We ran r2SCAN+U on Zn2Eu2As3 [C2/m] and found that its Curie Weiss temperature is 15 K.
We ran r2SCAN on NbTiSc [P4/nmm] (remark: The state that began with all its spins parallel has moments of quite other sizes, and lies 28 meV per spin above this order in r2SCAN, which is far less than in the model. So its spins don't follow the model, and none of these values can be relied on) and found that its Curie Weiss temperature is 17 K.
We ran r2SCAN on NiCu2YSr2O7 [Ima2] and found that its Curie Weiss temperature is -207 K.
We ran r2SCAN on Fe2MnHf3 [P4/mmm] and found that its Curie Weiss temperature is 869 K, its magnon bandwidth is 608 meV and its fastest magnon speed is 33 km/s.